Computed values

TaMo2B2 in P4/mbm by DFT (r2SCAN) => unscreened intraband plasma energy 5.07 eV, minimum unscreened plasma energy over polarizations 4.60 eV, total solar absorptance of an opaque surface 40 %, daylight transmission at 10 nm thickness 21 %, bandwidth of hyperbolic dispersion 0.00 eV, ⟨ε2^inter⟩ (800–2500 nm) 40
Nb6PtGe in Pm-3 by DFT (r2SCAN) => g(EF) 1.21 per eV per atom
Na2Li2TcO4 in C2/m by hybrid DFT (HSE06) => calculated direct band gap 3.09 eV
Hf2Zr8Ti in C2/m by DFT (r2SCAN) => average QTAIM charge of Hf 0.14 e, average QTAIM charge of Zr -0.01 e, average QTAIM charge of Ti -0.20 e
La3CuGa3 in C2/m by DFT (r2SCAN) => average atomic basin volume of lanthanum from Bader analysis 25.5 Å3, average atomic basin volume of copper from Bader analysis 20.2 Å3, average atomic basin volume of gallium from Bader analysis 26.8 Å3
Ag2AuSiTe4 in I-42m by r2SCAN+rVV10 (remark: metallic, and in good metals electrons carry most of the heat) => bulk modulus divided by modulus of rigidity 4.80, longitudinal sound velocity vL 3.23 km s⁻¹, transverse acoustic velocity 1.30 km s⁻¹, average sound velocity 1.48 km s⁻¹, Debye temperature (ΘD) 142 K, minimum lattice thermal conductivity 0.34 W/(m·K)
C10H5F3N4S in P-1 by r2SCAN+rVV10 => first-order pressure coefficient of the electronic gap -109 meV/GPa, calculated bandgap volume deformation potential αV 1.45 eV, calculated change in the smallest direct energy gap per unit volumetric strain 1.17 eV, B 13.3 GPa
Rb3TlV2Cl9 in C2/m by hybrid DFT (HSE06) => size of the largest magnetic moment inside any vanadium atomic sphere 2.35 Bohr magnetons
RbIBr2 in P63/mmc by r2SCAN with spin–orbit coupling => r2SCAN gap with SOC 1.95 eV
Si(CN2)2 in Pn-3m by DFT (r2SCAN) => first-order pressure coefficient of the electronic gap 18.8 meV/GPa, calculated bandgap volume deformation potential αV -2.10 eV, calculated change in the smallest direct energy gap per unit volumetric strain -2.13 eV, B 112 GPa
Cu2Sb in P4/nmm by DFT (r2SCAN) => plasma energy ħω_p 6.45 eV, Fermi-surface rms average of vF 9.73 ×10⁵ m/s, ρλ 11.9 ×10⁻¹⁶ Ω m², minimum unscreened plasma frequency 5.63 eV, ħω_p (max) 6.83 eV, ρ0λ along the best axis 10.8 ×10⁻¹⁶ Ω m²
La4NiBi2 in I4/mmm by r2SCAN+rVV10 => electric field gradient Vzz at Ni -16.2 ×10²¹ V/m², Ni-site field-gradient asymmetry parameter 0.00, Ni quadrupolar coupling constant CQ (absolute value) 63.3 MHz, highest-frequency Ni NQR line 31.6 MHz, electric field gradient Vzz at Bi -9.09 ×10²¹ V/m², Bi-site field-gradient asymmetry parameter 0.00
Fe2PdBr8 in C2/m by r2SCAN+U+rVV10 => magnetization M 0.00 μ_B/atom
spinel CuFeRh4S8 in F-43m by r2SCAN shifted to the HSE06 gap => refractive index extrapolated to infinite wavelength 4.07, high-frequency dielectric constant 16.5, refractive index n (λ = 589 nm) 3.38, optical absorption edge at 1 μm⁻¹ (direct transitions only) 1.31 eV, calculated absorption onset energy minus bandgap 0.03 eV, optical absorption edge at 10 μm⁻¹ (direct transitions only) 1.33 eV
C7H5FO2 in P21/c by r2SCAN+rVV10 => average QTAIM charge of C 0.31 e, average QTAIM charge of H 0.20 e, average QTAIM charge of O -1.24 e, average QTAIM charge of F -0.69 e
WPt6Cu5 in Cmmm by DFT (r2SCAN) => interband imaginary permittivity ε″ at 0.5 eV 66, interband imaginary permittivity ε″ at 0.75 eV 49, interband imaginary permittivity ε″ at 1 eV 44, interband imaginary permittivity ε″ at 1.25 eV 45, interband imaginary permittivity ε″ at 1.5 eV 42, interband imaginary permittivity ε″ at 2 eV 34
Au4Zn in I4/m by DFT (r2SCAN) => distance between the nearest gold and zinc atoms 2.84 Å
ScRhAuZn in I-4m2 by DFT (r2SCAN) => electric field gradient Vzz at Zn -1.83 ×10²¹ V/m², Zn-site field-gradient asymmetry parameter 0.00, Zn quadrupolar coupling constant CQ (absolute value) 5.40 MHz, highest-frequency Zn NQR line 1.62 MHz
SrMgZnAl2 in Imm2 by DFT (r2SCAN) => Sr-4d N(EF) per eV per Sr atom 0.47, Zn-3d N(EF) per eV per Zn atom 0.008, Al-3p N(EF) per eV per Al atom 0.42
MnCu14Al in Amm2 by DFT (r2SCAN) => atomic volume 11.8 Å³ per atom
BaMnPdAs2 in I-4m2 by DFT (r2SCAN) => g(EF) 0.45 per eV per atom
ScPd4Ag in C2/m by DFT (r2SCAN) => elastic stiffness C46 0.2 GPa
Ti6RuRh5 in Immm by DFT (r2SCAN) => plasma energy ħω_p 3.28 eV, Fermi-surface rms average of vF 2.70 ×10⁵ m/s, ρλ 13.6 ×10⁻¹⁶ Ω m², minimum unscreened plasma frequency 3.18 eV, ħω_p (max) 3.33 eV, ρ0λ along the best axis 13.1 ×10⁻¹⁶ Ω m²
Zr4CuSi4 in C2/m by DFT (r2SCAN) => Zr-4d N(EF) per eV per Zr atom 0.62, Cu-3d N(EF) per eV per Cu atom 0.14, Si-3p N(EF) per eV per Si atom 0.10
NiRu2Ir3 in P21/m by DFT (r2SCAN) => N(EF) with SOC 0.88 per eV per atom, E_coh with spin-orbit coupling 6.00 eV/atom
SrAgScTe2Se in Cmcm by r2SCAN+rVV10 => a-axis hole mass mh,a 0.20 m_0, effective mass of holes in the b direction 0.63 m_0, hole eff. mass (c direction) 1.2 m_0
Ir3S8 in R-3 by hybrid DFT (HSE06) => calculated bandgap energy 0.77 eV
C11H13ClN2O2 in P21 by r2SCAN+rVV10 => electron density-of-states effective mass 3.9 m_0, effective conduction band density of states (300 K) 2e+20 cm⁻³, energy separation to the next conduction band 0.00 eV, mh* 6.5 m_0, valence band DOS mass 13 m_0, valence band effective density of states Nv at 300 K 1.2e+21 cm⁻³
FeAlAm3S7 in P63 by DFT (r2SCAN) => Fe-3d N(EF) per eV per Fe atom 0.53, Al-3p N(EF) per eV per Al atom 0.012, Am-6d N(EF) per eV per Am atom 0.074, Am-5f N(EF) per eV per Am atom 1.85, S-3p N(EF) per eV per S atom 0.16
Ba2ScMg3Sn4 in P-4m2 by DFT (r2SCAN) => distance between the nearest magnesium and tin atoms 2.87 Å, distance between the nearest scandium and tin atoms 2.96 Å, distance between the nearest barium and tin atoms 3.75 Å
CsScF4 in Pmmn by DFT (r2SCAN) => CBM effective mass 2.40 m_0
ErNi2B2 in C2/c by DFT (r2SCAN) => E_f -0.62 eV/atom